First-principles data

With MACE-MPA-0 (machine-learned potential), we obtain for Mg<sub>2</sub>GePbP<sub>4</sub> in I-4, #82 a G<sub>VRH</sub> of 18.74 GPa, an E<sub>Hill</sub> of 51.22 GPa, a C<sub>11</sub> of 81.65 GPa, a C<sub>12</sub> of 56.02 GPa, a C<sub>13</sub> of 55.80 GPa and a C<sub>33</sub> of 79.56 GPa. With r2SCAN+D3(BJ)-ATM, we obtain for a substitutional Lu impurity at the Sn site in rutile SnO<sub>2</sub> (1/8 substitution) (remark: doubtful: the moment doesn't fit the electron count, so bands are partly filled on this k-mesh) a total spin moment m<sub>s</sub> of the cell of 0.656 Bohr magnetons and a largest on-site spin moment of 0.099 Bohr magnetons.